Simulation summary

Formula & System & Functional & Remark & Al 2p3/2 BE shift from the substrate signal [eV] \\
\hline
clean α-Al2O3(0001) & surface Al atom (bonded to 6 O; 0.7 Å below the adsorbate-free surface's top heavy atom) beside reacted SiMeCl3 (split into CH3Cl2Si (on Al and O) and Cl (on Al)), surface coverage 0.73 nm⁻² & HSE06 ΔSCF on r2SCAN+rVV10 geometries & its lab check passed, but had no case like this; other products may be lower & 0.16 \\